Computed values

With r2SCAN meta-GGA, we obtain for IrPtGe2 (Pmc21) a mean Bader atomic volume of iridium of 18.4 Å³, a mean Bader atomic volume of platinum of 19.1 Å³ and a mean Bader atomic volume of germanium of 13.1 Å³.

With r2SCAN meta-GGA, we obtain for MgAuP (P3m1) an ε_2 at 3 eV excluding the intraband (Drude) term of 12 and an ε_2 at 5 eV excluding the intraband (Drude) term of 11.

Calculations on SrIr5Zn7 (Imm2) with r2SCAN meta-GGA yield a color coordinate L* of 80, an a* coordinate in CIELAB color space of -1, a CIE b* of 4 and a CIELAB chroma of 4.

With r2SCAN+rVV10, we obtain for Ca2InSbAs (P2_1/m) an In–As nearest-neighbor distance of 2.66 Å, a Ca–As nearest-neighbor distance of 2.96 Å and an In–Sb nearest-neighbor distance of 3.16 Å.

With r2SCAN meta-GGA, we obtain for Cu2P (Fm-3m) an ε_2 at 0.5 eV excluding the intraband (Drude) term of 23, an ε_2 at 0.75 eV excluding the intraband (Drude) term of 4.2, an ε_2 at 1 eV excluding the intraband (Drude) term of 1.6, an ε_2 at 1.25 eV excluding the intraband (Drude) term of 0.86, an ε_2 at 1.5 eV excluding the intraband (Drude) term of 0.55 and an ε_2 at 2 eV excluding the intraband (Drude) term of 0.20.

Calculations on Pt3Cu12Au (P4/mmm) with r2SCAN meta-GGA yield a ħω_p (intraband, unscreened) of 6.27 eV, a minimum unscreened plasma energy over polarizations of 6.13 eV, a plasmonic FOM (−Re ε/Im ε) at 633 nm of 0.70, a solar-weighted absorptance of an optically thick sample of 31 %, a luminous transmittance of a 10 nm thick film of 27 % and a hyperbolic bandwidth of 0.00 eV.

Calculations on YPd2Ga4 (Pnma) with r2SCAN meta-GGA yield an unscreened plasma frequency of 4.39 eV, a root mean square (RMS) electron velocity on the Fermi surface of 6.18 ×10⁵ m/s, a ρ_0λ product of 16.7 ×10⁻¹⁶ Ω m², a minimum plasma frequency of 2.59 eV, a largest principal plasma frequency of 6.15 eV and a figure of merit ρλ along the optimal transport axis of 8.79 ×10⁻¹⁶ Ω m².

With r2SCAN shifted to the HSE06 gap, we obtain for ilmenite AgSbO3 (R-3) a long-wavelength limit of the optical refractive index n_∞ of 2.01, an electronic dielectric constant of 4.02, a RI at 589 nm of 2.08, a static electronic birefringence of 0.003, a birefringence Δn at 589 nm of 0.028 and a direct absorption onset at α = 1 μm⁻¹ of 2.44 eV.

Calculations on barium hexafluorostannate (Fm-3m) with r2SCAN meta-GGA yield a Sn–F nearest-neighbor distance of 1.97 Å and a Ba–F nearest-neighbor distance of 2.59 Å.

Calculations on Ga2IrO6 (Pnnm) with HSE06 hybrid DFT yield a theoretical direct band gap of 0.65 eV.

With r2SCAN+rVV10, we obtain for C14H19NO3S (P-1) an absolute value of the nuclear quadrupole coupling constant of sulfur of 5.67 MHz and a highest nuclear quadrupole resonance frequency of sulfur of 2.87 MHz.

With r2SCAN meta-GGA, we obtain for SrMgPt2Si2 (P-3m1) (remark: metallic, and in good metals electrons carry most of the heat) an electronic thermal conductivity from the Wiedemann–Franz law at 300 K of 44 W/mK, a bulk-to-shear modulus ratio of 2.23, a longitudinal sound velocity of 4.45 km/s, a speed of sound (transverse waves) of 2.36 km/s, a Debye velocity of 2.64 km/s, a Debye temperature of 293 K and a minimum phonon thermal conductivity of 0.71 W/mK.

Calculations on YRh8P2 (C2/m) with r2SCAN meta-GGA yield a modulus of rigidity (G) of 88.0 GPa, a Young's modulus (Y) of 233 GPa, a ν of 0.32, a crystallographic density D_x of 9.96 g/cc, an inverse volume compressibility of 218 GPa and an A_U of 0.57.

With r2SCAN+rVV10, we obtain for Rb2Mn2USe6 (C2/m) a net spin moment of 0.91 μB/atom.

Calculations on Rb2PrDyTe4 (P2/m) with r2SCAN+rVV10 yield an electron effective mass m* of 0.52 mₑ.

Calculations on V2MnGe (Ama2) with r2SCAN meta-GGA yield an elastic constant C11 of 285 GPa, an elastic constant C12 of 53.1 GPa, an elastic constant C13 of 53.9 GPa, an elastic constant C22 of 277 GPa, an elastic constant C23 of 92.8 GPa and an elastic constant C33 of 280 GPa.

With r2SCAN meta-GGA, we obtain for L21 CeCu2In a reflectance dip wavelength of 500 nm and a dip reflectance of 36 %.

With r2SCAN meta-GGA, we obtain for Sc4RuAl (C2/c) an unscreened plasma frequency of 2.11 eV, a root mean square (RMS) electron velocity on the Fermi surface of 1.97 ×10⁵ m/s, a ρ_0λ product of 23.5 ×10⁻¹⁶ Ω m², a minimum plasma frequency of 1.98 eV, a largest principal plasma frequency of 2.29 eV and a figure of merit ρλ along the optimal transport axis of 20.7 ×10⁻¹⁶ Ω m².

With r2SCAN meta-GGA, we obtain for ScTi2Ni2 (P4/mbm) a Curie point temperature of 36 K, a mean-field ordering temperature of 66 K, a Θ_CW of 66 K and a width of the magnon spectrum of 129 meV.

With r2SCAN+rVV10, we obtain for Cs3TiS3 (P2_1/c) an average net Bader charge per Cs atom of 0.78 e, an average net Bader charge per Ti atom of 1.60 e and an average net Bader charge per S atom of -1.32 e.

With r2SCAN meta-GGA, we obtain for NaLi2AsS4 (I-42m) an electron effective mass m* of 0.67 mₑ.

Calculations on Ni5Cu5Zn2 (C2/m) with r2SCAN meta-GGA yield an ε_2 at 0.5 eV excluding the intraband (Drude) term of 75, an ε_2 at 0.75 eV excluding the intraband (Drude) term of 52, an ε_2 at 1 eV excluding the intraband (Drude) term of 40, an ε_2 at 1.25 eV excluding the intraband (Drude) term of 32, an ε_2 at 1.5 eV excluding the intraband (Drude) term of 25 and an ε_2 at 2 eV excluding the intraband (Drude) term of 18.

With r2SCAN meta-GGA, we obtain for ScNbSnC (P-6m2) a reflectance dip wavelength of 430 nm and a dip reflectance of 42 %.

Calculations on RhPt7B3 (Cm) with r2SCAN meta-GGA yield an ε_2 at 0.5 eV excluding the intraband (Drude) term of 73, an ε_2 at 0.75 eV excluding the intraband (Drude) term of 57, an ε_2 at 1 eV excluding the intraband (Drude) term of 44, an ε_2 at 1.25 eV excluding the intraband (Drude) term of 33, an ε_2 at 1.5 eV excluding the intraband (Drude) term of 25 and an ε_2 at 2 eV excluding the intraband (Drude) term of 18.